First-principles data

GGA-PBEsol run on HfTe (P-6m2) finished: volume = 23 Å³ per atom
r²SCAN run on VOsSb (F-43m) finished: net moment = 0.0 μB per atom